rVV10 gives InAlTe3 (Cmc21) a Hill shear modulus of 8.47 GPa, an E_Hill of 23.11 GPa, a maximum phonon frequency at Γ (simulation cell) of 319.0 1/cm and a Hill-averaged Poisson ratio of 0.364.